DFT results

compound  system  functional  remark  per-cell infrared absorption intensity for light polarized normal to the surface [km/mol]
alpha-cristobalite SiO<sub>2</sub> (101) surface carrying 4.9 × 10¹⁴ single silanols/cm²  band of the rock of CH3 bonded to Si (mixed with the antisymmetric Si-C stretch of CH3 bonded to Si; the 3rd highest in wavenumber of 3 such; one mode per cell) at the reacting site before the step O-SiMe3* + WF6 → O-WF5* + SiMe3F (earlier: SiMe3(NMe2) binds at O-H and loses NMe2 as HNMe2), 1.6 nm² cell  PBEsol  not checked against measurements  0.0
β-phase Si<sub>3</sub>N<sub>4</sub> (0001) surface with areal densities of 6.0 NH<sub>2</sub>/nm² and 6.0 NH/nm²  band of the symmetric N-H stretch of NH2 bonded to Hf (3 modes per cell) at the reacting site after the step N-HfCl(NH2)2* + NH3 → N-Hf(NH2)3* + HCl (earlier: HfCl4 binds at N-H and loses Cl as HCl, then NH3 replaces the grafted group's Cl with NH2, releasing HCl (twice)), 1.5 nm² cell  rev-vdW-DF2  not checked against measurements; the product may have lower forms  0.3
otherwise hydrogen-terminated Si(110) surface  band of the Si-Cl stretch of Cl bonded to Si (2 modes per cell) at the reacting site after the step SiH2Cl2(g) → SiH2Cl* + Cl* (at two bonded surface atoms (bare Si and bare Ge)), 1.3 nm² cell  rev-vdW-DF2  not checked against measurements; the product may have lower forms  29
bare Ru(0001)  band of the C-C stretch of CH bonded to two C, Pt and Ru (mixed with the bend of CH bonded to two C, Pt and Ru; C-C stretch of C bonded to three C and Pt; the higher in wavenumber of 2 such; one mode per cell) at the reacting site after the step Pt(MeCp)Me3 → C9H15Pt* + H* (Pt(MeCp)Me3 dissociates at a C-H bond of the ring's methyl), 1.0 nm² cell  r2SCAN+rVV10  not checked against measurements; the product may have lower forms  0.5